Simulation summary

formula, case, theory, remark, "200 °C forward rate constant per site at unit coverages, log10(k/s⁻¹)", "300 °C forward rate constant per site at unit coverages, log10(k/s⁻¹)", "400 °C forward rate constant per site at unit coverages, log10(k/s⁻¹)"
the reaction MoHCp(CO)3* + O* → MoH(CO)3* + cyclo[CH(O)CHCHCHCH]* on Mo(110) precovered with 11.4 O per nm², 1.75 nm² cell, harmonic transition-state theory on RPBE//rev-vdW-DF2, "a bond is so stretched that an adsorbate may be little more than its pieces; it may split as it lands; the layer rearranges into a lower form than its reference; the layer has a lower arrangement that the search missed; the barrier may be far too high, as the path may not begin at the reactant's lowest pose; only an estimate, as no saddle converged; may be too fast, as any rise to the separated fragments isn't counted", -22.6, -16.0, -11.4